Computed values

r2SCAN+rVV10 run on C2/c Cu6Sn5(001) on P-4m2 HgCdTe2(100) [zincblende (110)] (remark: this method failed a lab check: work of separation) finished: separation work = 0.81 J/m²
r2SCAN run on BaCa–HfO2 interface (remark: a learned potential made the glass) finished: work function of the separated electrode = 2.484 eV
r2SCAN+rVV10 with HSE06 band edges run on Pnma SrH2(001) on C2/c LaNbO4(110) finished: valence band offset (SrH2 relative to LaNbO4) = 1.58 eV, conduction band offset (SrH2 relative to LaNbO4) = 0.53 eV
r2SCAN run on Bi_Si substitutional impurity at the NiSi2(001)∥Si(001) interface, 1.69×10¹⁴ per cm² (remark: an idealized interface; this method failed its lab check) finished: site energy w.r.t. the main interface site (substitutional, bulk-like Si) = 0.14 eV, ΔE (substituting for Si in Si atomic layer 7, with respect to the main interfacial site) = 0.10 eV, site energy when replacing a host atom in the third silicon atomic layer, with the main interface site taken as zero = 0.00 eV, E_rel (substitutional, Si atomic layer 2, main interface site = 0) = 0.19 eV, substitutional impurity energy in the first atomic plane of silicon, referenced to the principal interfacial site = 0.53 eV, energy for Si-site substitution in the second NiSi2 atomic layer with respect to the main interfacial site = 0.31 eV
r2SCAN with HSE06 band edges run on HfB2/AlGaAs2 (110) Schottky contact (remark: this method failed a lab check: a barrier's change between two contacts on one III–V crystal; this method failed a lab check: a barrier's change between two nitrides or other such compounds on Si or Ge) finished: Schottky barrier Φn = 0.62 eV, Schottky barrier Φp = 1.12 eV
r2SCAN+rVV10 run on TiN(001) on TaSi2(10−11) (C40 structure) finished: ideal work of separation (W_sep) = 1.63 J/m², work of adhesion (capped at twice the metal surface energy) = 1.63 J/m², wetting angle = 95 deg, interfacial distance = 1.88 Å
r2SCAN+rVV10 run on ScAlN2 (110) [wurtzite (10-10)]/cubic PbTiO3 (110) interface finished: separation work = 1.78 J/m², minimum distance across the interface d_min = 1.79 Å, dipole potential step across the interface = 0.12 eV
r2SCAN with HSE06 band edges run on TaPd2/AlGaN2 (10-10) Schottky contact (remark: this method failed its lab check) finished: Schottky barrier Φn = 1.69 eV, Schottky barrier Φp = 2.49 eV